DFT results

cinnabar HgTe(10-10) surface in P3121, no. 152, 6.5 Å film by HSE06@PBE -> E_vac − E_VBM 5.12 eV [experiment: HgTe (F-43m): ionisation energy 5.5 eV (photoelectric threshold)]
WSTe, neutral S vacancy in a sheet, 36-atom cell by HSE06@PBE (remark: doubtful) -> E_vac − E_VBM 4.36 eV
ZrSiC2(10-10) surface in P63mc, no. 186, 8.5 Å film by PBEsol -> E_vac − E_VBM 3.17 eV
ordered Sn0.5Ge0.5(010) surface in Imm2, no. 44, 6.6 Å film, hydrogen-capped by PBE -> E_vac − E_VBM 4.62 eV
InGaS2 in Pmn21, (100) surface, 7.6 Å film by PBE -> E_vac − E_VBM 5.57 eV
HgZrS3(11-20) surface in R-3c, no. 167, 6.6 Å film by PBEsol -> E_vac − E_VBM 6.01 eV
PbGeSSe(100) surface in Pmn21, no. 31, 4.1 Å film by LDA -> E_vac − E_VBM 5.09 eV
CdPbO2 in P21/m, (010) surface, 6.0 Å film by HSE06@PBE -> E_vac − E_VBM 5.86 eV
BiSbSe2Te in R3m, no. 160, ultrathin sheet, 1 layer by r2SCAN+D3(BJ) -> E_vac − E_VBM 5.77 eV
HfRuTiN3(010) surface in Imm2, no. 44, 8.3 Å film by PBE -> E_vac − E_VBM 3.60 eV
alpha-GeTe(11-20) surface in R3m, no. 160, 6.3 Å film by MS2 -> E_vac − E_VBM 5.11 eV
gray antimony (Sb), (10-11) surface, 3.6 Å film by LDA -> E_vac − E_VBM 5.02 eV